crystal	space group	system	method	remark	result
BaCl$_4$Pb (101) surface	P4/mmm	16.3 Å thick layer	DFT-LDA	-	conduction band minimum below the vacuum level 4.19 eV
N$_4$TaTi$_2$Zr	P2/m	Bi$_{\mathrm{Ta}}$, 1 out of 4	HSE06 hybrid DFT	-	energy of substitution 6.85 eV
Pb$_6$Se$_7$Sn$_2$Te	Pm	Sn$_{\mathrm{Pb}}^{0}$ (site 3 of 6), 32-atom supercell	DFT (PBEsol)	-	calculated occupied-unoccupied gap 0.097 eV; calculated largest E$_g$ near the Fermi energy 0.342 eV
CoMoTiV (110) surface	P4mm	8.5 Å thick layer	DFT (PBEsol)	-	electronic density of states near the Fermi level (within about 0.2 eV) 1.146 states/eV per atom
2H-S$_2$Ta	-	Sn$_{\mathrm{S}}$, 1 out of 16	r2SCAN+D3(BJ)	-	unit-cell parameter a 3.303 Å; lattice parameter c 11.96 Å; average distance from the dopant site to its 3 nearest neighbors 2.661 Å; relative change in mean atomic volume -2.189 %
Zr4Al	I4/m	-	r2SCAN+SOC	-	electronic density of states near the Fermi level (within about 0.2 eV) 1.191 states/eV per atom
AlLuO$_8$Ta$_2$	P2	-	r2SCAN meta-GGA	-	atomic volume 11.3 Å³/atom
S$_8$Sn$_3$Ti	P2/m	freestanding sheet, 2L	DFT-LDA	-	hole effective mass m$_h$* harmonically averaged over directions 0.293 m_0
Ni5Cu	P4/mmm	(101) surface, 4.8 Å film	rMS-RPBEl	-	workfunction 4.43 eV
CaCuNa$_2$S$_4$Y	P$\bar{4}$2m	-	PET-OMAD-S (machine-learned potential)	-	atomic volume 24.6 Å³/atom
IrZr$_2$ (101) surface	I4/mcm	10.6 Å thick layer	DFT-LDA	-	electronic density of states near the Fermi level (within about 0.2 eV) 1.111 states/eV per atom
As$_2$BaCrCu	I$\bar{4}$m2	V$_{\mathrm{Cr}}^{0}$, 25-atom supercell	PBEsol+DMFT	-	max. long-lived d moment (PM state) 2.643 μB; max. instantaneous d moment 3.163 μB
Cu$_2$GaMn (110) surface	Fm$\bar{3}$m	8.3 Å thick layer	BEEF-vdW	-	electronic density of states near the Fermi level (within about 0.2 eV) 0.449 states/eV per atom; largest local spin magnetic moment μ$_{spin}$ 3.920 μB
IrTa	Pmma	Nb$_{\mathrm{Ta}}$ (site 2 of 2), Nb doping level: 16.7%	r2SCAN meta-GGA	-	electronic density of states near the Fermi level (within about 0.4 eV) 0.732 states/eV per atom
La4Ni5PtMn2Si8	I-42m	-	r2SCAN meta-GGA	-	enthalpy of formation -0.81 eV/atom
Cu$_2$S$_4$SiSr (100) surface	I$\bar{4}$2m	15.3 Å thick layer	HSE06 hybrid DFT	-	⟨d$_{NN}$⟩ 2.284 Å; slab thickness d between the centres of the outermost atoms 15.07 Å; shortest interatomic distance 2.117 Å
AgCu$_6$ (11$\bar{2}$0) surface	R$\bar{3}$	3.4 Å thick layer	r2SCAN meta-GGA	-	workfunction 4.61 eV
In$_5$RhSc	P4/mmm	Y$_{\mathrm{Sc}}$, 1 out of 4	AM05	-	electronic density of states near the Fermi level (within about 0.4 eV) 0.353 states/eV per atom
Ti3S4Se2	P3m1	Te substituting for Se (site 2 of 2), 1 in 8	SG4	-	electronic density of states near the Fermi level (within about 0.4 eV) 0.305 states/eV per atom
GdNbO$_4$	C2/c	N$_{\mathrm{O}}$ (3-fold site), 1 out of 16	GAM	doubtful: it includes the strain energy of another functional's geometry	energy of substitution 5.17 eV
PSYZn	R$\bar{3}$m	freestanding sheet, 1 ML	r2SCAN+D3(BJ)	-	calculated E$_{gap}$ 1.47 eV
CuZn$_8$ (110) surface	I4/mmm	11.4 Å thick layer	rMS-RPBEl	-	workfunction 4.28 eV
MoN$_2$Ti (10$\bar{1}$0) surface	P$\bar{3}$m1	7.4 Å thick layer	r2SCAN meta-GGA	-	surface energy γ 2.18 J/m2
Au$_3$KNa$_2$P$_2$	R$\bar{3}$m	-	r2SCAN meta-GGA	-	bulk modulus B$_0$ 35 GPa
Cd$_2$Se$_4$Sn	I$\bar{4}$	Cr$_{\mathrm{Sn}}$, 1 out of 5	HSE06 hybrid DFT	-	calculated largest E$_g$ near the Fermi energy 1.654 eV; calculated occupied-unoccupied gap 1.654 eV; net magnetic moment of the simulation cell (spin only) 2 μB; largest local spin magnetic moment μ$_{spin}$ 2.538 μB
Al$_2$BaPdPt (110) surface	Cmme	8.9 Å thick layer	r2SCAN meta-GGA	-	workfunction 3.22 eV
AlAuTi	F$\bar{4}$3m	-	r2SCAN+SOC	-	hole effective mass m$_h$* harmonically averaged over directions 1.166 m_0
CaCo2SiGe	I4mm	In substituting for Ge, 11.1% In	r2SCAN meta-GGA	-	unit-cell parameter a 3.913 Å; lattice parameter c 10.15 Å; average distance from the dopant site to its 4 nearest neighbors 2.491 Å; relative change in mean atomic volume 1.441 %
Al$_4$Ge$_2$La$_3$ (010) surface	C2/m	6.5 Å thick layer	v2-sregTM	-	workfunction 3.94 eV
Ga$_2$STe	-	S$_{\mathrm{Te}}^{0}$ in a sheet, 32-atom supercell	DFT-LDA	doubtful	ionization potential (IP) 5.78 eV
MgO$_4$V$_2$	I4$_1$/amd	Au$_{\mathrm{V}}$, 1 out of 8	DFT (PBEsol)	-	energy of substitution 5.78 eV
CoGe$_2$Hf$_3$ (001) surface	Pnma	5.1 Å thick layer	r2SCAN meta-GGA	-	⟨d$_{NN}$⟩ 2.508 Å; slab thickness d between the centres of the outermost atoms 3.886 Å; shortest interatomic distance 2.348 Å